Relaxed structures from a DFT study of these cases:
- MoCl5 adsorbed on a full inhibitor layer of (dimethylamino)trimethylsilane (bound by SiMe3(NMe2) → SiC4H12N* + CH3*; 1.1 per nm²) on bare WC(0001), ending in W
- the reaction MoCl5 → MoCl4* + Cl* at a full inhibitor layer of (dimethylamino)trimethylsilane (bound by SiMe3(NMe2) → SiC4H12N* + CH3*; 1.1 per nm²) on bare WC(0001), ending in W

They can include metastable forms and reference structures, such as a clean host or a free molecule. Learned potentials proposed many of the starting structures, and made any amorphous part.

A slab (C41Cl5H15MoNSiW48, net moment 2.8 μB), relaxed in r2SCAN+rVV10 with the first 36 atoms held:
112
Lattice="10.0706 0 0 -5.0353 8.7213 0 0 0 27.5" pbc="T T F"
W 0 0 6
W 5.035 0 6
W 2.518 1.454 6
W 7.553 1.454 6
W 0 2.907 6
W 5.035 2.907 6
W -2.518 4.361 6
W 2.518 4.361 6
W 0 5.814 6
W 5.035 5.814 6
W -2.518 7.268 6
W 2.518 7.268 6
C 1.679 0 7.416
C 6.714 0 7.416
C -0.839 1.454 7.416
C 4.196 1.454 7.416
C 1.679 2.907 7.416
C 6.714 2.907 7.416
C -0.839 4.361 7.416
C 4.196 4.361 7.416
C -3.357 5.814 7.416
C 1.679 5.814 7.416
C -0.839 7.268 7.416
C 4.196 7.268 7.416
W 0 0 8.833
W 5.035 0 8.833
W 2.518 1.454 8.833
W 7.553 1.454 8.833
W 0 2.907 8.833
W 5.035 2.907 8.833
W -2.518 4.361 8.833
W 2.518 4.361 8.833
W 0 5.814 8.833
W 5.035 5.814 8.833
W -2.518 7.268 8.833
W 2.518 7.268 8.833
C 1.68 0.002 10.254
C 6.714 0.003 10.258
C 4.193 1.457 10.258
C 9.228 1.453 10.259
C 1.68 2.909 10.259
C 6.71 2.906 10.259
C -0.838 4.362 10.253
C 4.198 4.358 10.259
C -3.354 5.811 10.255
C 1.682 5.813 10.253
C -0.841 7.269 10.25
C 4.197 7.267 10.252
W 5.028 0.003 11.663
W 2.516 1.458 11.673
W 7.545 1.454 11.677
W 0.004 2.909 11.666
W 5.03 2.908 11.68
W -2.516 4.358 11.669
W 2.524 4.362 11.676
W 0.004 5.818 11.66
W 5.039 5.81 11.664
W -2.517 7.265 11.661
W 2.519 7.266 11.665
W 5.036 8.717 11.665
C 1.69 0.006 13.099
C 9.218 1.434 13.117
C 4.169 1.462 13.119
C 1.69 2.909 13.131
C 6.684 2.902 13.12
C -0.805 4.385 13.076
C 4.212 4.373 13.13
C 1.665 5.815 13.103
C 6.71 5.806 13.11
C -0.836 7.246 13.094
C 4.198 7.251 13.092
C 1.668 8.718 13.107
W -0.003 2.945 14.439
W -2.5 4.346 14.439
W 2.524 7.24 14.446
W -2.501 7.277 14.437
W -5.011 8.684 14.431
W -0.045 8.712 14.434
W 2.524 1.419 14.533
W 7.511 1.444 14.492
W 5.023 2.921 14.531
W 2.518 4.41 14.46
W -0.007 5.791 14.51
W 5.052 5.86 14.518
C 1.545 8.655 16.07
Cl -0.767 1.443 16.241
H 4.371 2.277 16.368
H 0.476 8.514 16.439
H 2.044 7.721 16.468
Si 6.062 4.353 16.568
H 6.941 0.72 16.75
H -2.71 6.808 16.658
N 5.36 6.016 16.765
Cl 0.083 5.647 17.036
Cl 2.336 1.277 17.066
C 4.947 2.944 17.063
H -4.026 7.977 17.062
Mo 0.951 3.263 17.187
C -3.672 6.96 17.198
H 3.337 5.727 17.265
C 4.196 6.287 17.614
H 3.972 7.357 17.563
H 5.547 2.251 17.655
H 4.145 3.349 17.684
H 7.724 3.214 18.009
C 7.296 4.212 17.971
H -1.969 4.933 18.003
H -3.419 6.822 18.257
H 4.397 6.025 18.657
Cl 2.358 4.154 18.827
H 6.671 4.333 18.867
Cl -0.221 2.435 19.095

A slab (C41Cl5H15MoNSiW48, net moment 1.1 μB), relaxed in r2SCAN+rVV10 with the first 36 atoms held:
112
Lattice="10.0706 0 0 -5.0353 8.7213 0 0 0 27.5" pbc="T T F"
W 0 0 6
W 5.035 0 6
W 2.518 1.454 6
W 7.553 1.454 6
W 0 2.907 6
W 5.035 2.907 6
W -2.518 4.361 6
W 2.518 4.361 6
W 0 5.814 6
W 5.035 5.814 6
W -2.518 7.268 6
W 2.518 7.268 6
C 1.679 0 7.416
C 6.714 0 7.416
C -0.839 1.454 7.416
C 4.196 1.454 7.416
C 1.679 2.907 7.416
C 6.714 2.907 7.416
C -0.839 4.361 7.416
C 4.196 4.361 7.416
C -3.357 5.814 7.416
C 1.679 5.814 7.416
C -0.839 7.268 7.416
C 4.196 7.268 7.416
W 0 0 8.833
W 5.035 0 8.833
W 2.518 1.454 8.833
W 7.553 1.454 8.833
W 0 2.907 8.833
W 5.035 2.907 8.833
W -2.518 4.361 8.833
W 2.518 4.361 8.833
W 0 5.814 8.833
W 5.035 5.814 8.833
W -2.518 7.268 8.833
W 2.518 7.268 8.833
C -0.837 4.362 10.248
C -0.841 7.271 10.25
C 1.679 0.003 10.253
C 6.714 0 10.257
C 4.192 1.458 10.256
C 9.228 1.451 10.257
C 1.683 2.91 10.258
C 6.712 2.904 10.256
C 4.197 4.361 10.261
C -3.356 5.813 10.255
C 1.68 5.813 10.253
C 4.196 7.266 10.254
W 5.026 0.003 11.662
W 7.545 1.449 11.675
W 2.515 1.464 11.674
W 0.005 2.908 11.658
W 5.031 2.908 11.677
W -2.512 4.359 11.663
W 2.525 4.363 11.678
W 0.007 5.819 11.661
W 5.039 5.812 11.672
W -2.519 7.27 11.66
W 2.519 7.263 11.668
W 5.036 8.714 11.669
C 1.684 0.015 13.104
C 9.209 1.419 13.104
C 4.17 1.47 13.116
C 1.694 2.927 13.125
C 6.685 2.891 13.11
C -0.8 4.386 13.066
C 4.225 4.377 13.143
C 1.663 5.813 13.107
C 6.704 5.813 13.113
C -0.846 7.252 13.087
C 4.203 7.25 13.108
C 1.67 8.711 13.106
W -0.032 2.921 14.431
W 7.564 4.332 14.42
W -2.511 7.292 14.445
W 2.513 7.252 14.447
W -0.054 8.71 14.429
W 5.049 8.691 14.439
W 7.504 1.438 14.498
W 2.524 1.463 14.533
W 5.049 2.913 14.51
W 2.534 4.433 14.511
W -0.016 5.806 14.516
W 5.094 5.853 14.518
C 1.537 8.646 16.069
Cl -0.788 1.453 16.305
H -2.389 6.643 16.339
H 4.447 2.405 16.417
H 0.467 8.537 16.446
H 2.041 7.732 16.501
H 6.943 0.739 16.708
Mo 0.988 3.528 16.713
Si 6.431 4.264 16.715
Cl 2.83 4.888 16.889
H -3.603 7.937 16.916
Cl 2.312 1.498 17.008
Cl -0.065 5.76 16.988
N 5.754 5.942 16.983
C -3.228 6.925 17.035
C 5.152 2.924 17.116
H 5.716 2.112 17.577
H 4.451 3.301 17.86
H -2.68 6.881 17.986
H 4.3 7.046 18.081
C 4.995 6.216 18.233
H 7.957 2.999 18.268
C 7.457 3.968 18.277
H -1.852 4.715 18.477
H 4.442 5.351 18.579
H 5.691 6.496 19.028
Cl 0.597 3.244 19.073
H 6.743 3.958 19.11

A slab (C41H15NSiW48), relaxed in r2SCAN+rVV10 with the first 36 atoms held:
106
Lattice="10.0706 0 0 -5.0353 8.7213 0 0 0 27.5" pbc="T T F"
W 0 0 6
W 5.035 0 6
W 2.518 1.454 6
W 7.553 1.454 6
W 0 2.907 6
W 5.035 2.907 6
W -2.518 4.361 6
W 2.518 4.361 6
W 0 5.814 6
W 5.035 5.814 6
W -2.518 7.268 6
W 2.518 7.268 6
C 1.679 0 7.416
C 6.714 0 7.416
C -0.839 1.454 7.416
C 4.196 1.454 7.416
C 1.679 2.907 7.416
C 6.714 2.907 7.416
C -0.839 4.361 7.416
C 4.196 4.361 7.416
C -3.357 5.814 7.416
C 1.679 5.814 7.416
C -0.839 7.268 7.416
C 4.196 7.268 7.416
W 0 0 8.833
W 5.035 0 8.833
W 2.518 1.454 8.833
W 7.553 1.454 8.833
W 0 2.907 8.833
W 5.035 2.907 8.833
W -2.518 4.361 8.833
W 2.518 4.361 8.833
W 0 5.814 8.833
W 5.035 5.814 8.833
W -2.518 7.268 8.833
W 2.518 7.268 8.833
C 6.715 0.001 10.258
C 4.198 1.457 10.256
C 9.228 1.453 10.253
C 1.68 2.909 10.253
C 6.712 2.909 10.261
C -0.842 4.362 10.253
C 4.2 4.36 10.262
C 1.681 5.814 10.253
C 6.712 5.813 10.26
C -0.84 7.27 10.253
C 4.198 7.265 10.257
C -3.357 8.72 10.253
W 5.035 0.003 11.667
W 2.517 1.455 11.662
W 7.55 1.456 11.673
W 0 2.907 11.659
W 5.037 2.91 11.682
W 2.523 4.361 11.67
W 7.549 4.362 11.676
W 0.002 5.818 11.661
W 5.036 5.811 11.679
W -2.522 7.267 11.667
W 2.521 7.265 11.668
W 5.033 8.717 11.666
C 1.673 0 13.095
C 9.23 1.446 13.1
C 4.192 1.458 13.105
C 1.675 2.907 13.095
C 6.701 2.908 13.131
C -0.82 4.361 13.083
C 4.206 4.366 13.144
C 1.675 5.812 13.097
C 6.694 5.815 13.132
C -0.84 7.265 13.095
C 4.202 7.254 13.113
C 1.68 8.72 13.111
W 0.006 0.007 14.445
W 2.512 1.447 14.44
W -0.003 2.903 14.443
W 2.481 4.361 14.446
W -0.008 5.793 14.442
W -2.493 7.291 14.446
W 7.573 1.454 14.474
W 5.009 2.896 14.525
W -2.485 4.362 14.462
W 2.52 7.254 14.462
W -0.031 8.716 14.462
W 5.021 5.843 14.558
C 1.663 8.712 16.062
H 4.468 2.157 16.537
H 2.136 7.795 16.512
H 0.623 8.703 16.509
H 7.221 0.839 16.577
Si 6.028 4.297 16.578
N 5.105 5.829 16.894
H -3.178 6.962 17.055
C 5.011 2.84 17.238
H 3.181 4.993 17.188
H 5.395 7.876 17.306
H -1.785 5.046 17.519
C 5.891 6.915 17.493
C 3.851 5.723 17.645
H 3.345 6.691 17.634
H 5.695 2.191 17.79
H 7.981 3.329 17.776
C 7.516 4.315 17.76
H 4.222 3.191 17.904
H 5.992 6.77 18.577
H 4.043 5.445 18.69
H 7.117 4.536 18.76

A slab (C41Cl5H15MoNSiW48, net moment 1.8 μB), relaxed in r2SCAN+rVV10 with the first 36 atoms held:
112
Lattice="10.0706 0 0 -5.0353 8.7213 0 0 0 27.5" pbc="T T F"
W 0 0 6
W 5.035 0 6
W 2.518 1.454 6
W 7.553 1.454 6
W 0 2.907 6
W 5.035 2.907 6
W -2.518 4.361 6
W 2.518 4.361 6
W 0 5.814 6
W 5.035 5.814 6
W -2.518 7.268 6
W 2.518 7.268 6
C 1.679 0 7.416
C 6.714 0 7.416
C -0.839 1.454 7.416
C 4.196 1.454 7.416
C 1.679 2.907 7.416
C 6.714 2.907 7.416
C -0.839 4.361 7.416
C 4.196 4.361 7.416
C -3.357 5.814 7.416
C 1.679 5.814 7.416
C -0.839 7.268 7.416
C 4.196 7.268 7.416
W 0 0 8.833
W 5.035 0 8.833
W 2.518 1.454 8.833
W 7.553 1.454 8.833
W 0 2.907 8.833
W 5.035 2.907 8.833
W -2.518 4.361 8.833
W 2.518 4.361 8.833
W 0 5.814 8.833
W 5.035 5.814 8.833
W -2.518 7.268 8.833
W 2.518 7.268 8.833
C 1.684 5.81 10.25
C -0.84 7.27 10.248
C 1.675 -0.001 10.255
C 6.717 0.001 10.255
C 4.197 1.457 10.258
C 9.23 1.451 10.252
C 1.68 2.91 10.258
C 6.711 2.908 10.258
C -0.842 4.36 10.255
C 4.197 4.361 10.263
C 6.709 5.814 10.259
C 4.2 7.262 10.258
W 5.041 0.007 11.657
W 2.516 1.455 11.667
W 7.555 1.458 11.668
W 0 2.908 11.664
W 5.034 2.911 11.683
W 2.523 4.355 11.68
W 7.544 4.365 11.672
W 0.006 5.822 11.652
W 5.032 5.81 11.686
W -2.527 7.266 11.661
W 2.529 7.26 11.66
W 5.032 8.713 11.67
C 9.232 1.423 13.096
C 4.213 1.463 13.091
C 1.672 2.902 13.125
C 6.688 2.911 13.123
C -0.833 4.39 13.077
C 1.696 5.796 13.09
C 6.69 5.829 13.122
C -0.836 7.273 13.068
C 4.218 7.252 13.12
C -3.386 8.714 13.101
C 1.686 8.717 13.092
C 4.187 4.371 13.171
W 0.014 5.846 14.407
W 2.528 7.237 14.432
W -2.488 7.295 14.431
W 10.038 0.007 14.528
W 2.528 1.409 14.452
W 7.541 1.443 14.452
W -0.078 2.893 14.46
W 5.017 2.901 14.532
W 2.495 4.359 14.532
W 7.512 4.378 14.469
W 0.009 8.69 14.453
W 5.063 5.847 14.568
C 1.739 8.675 16.067
Cl -0.818 4.482 16.208
H 4.054 2.361 16.308
H 2.335 7.775 16.435
Cl -1.662 8.652 16.403
H 7.376 0.81 16.487
Mo 1.21 2.095 16.605
Si 6.126 4.066 16.704
H 0.853 8.644 16.713
Cl 9.887 0.173 16.987
C 4.838 2.721 17.022
Cl 2.146 4.28 16.953
N 5.508 5.711 17.128
H -2.489 6.205 17.152
H 5.333 1.853 17.45
H 3.487 6.198 17.576
C -3.387 6.389 17.735
H 4.188 3.163 17.781
H -3.554 7.457 17.797
H 7.665 2.513 17.923
C 4.398 5.919 18.094
C 7.226 3.488 18.155
H -2.034 4.145 18.456
H 4.198 5.034 18.702
H -3.225 6.008 18.748
H 4.659 6.733 18.768
Cl 1.491 1.997 19.015
H 6.569 3.353 19.02
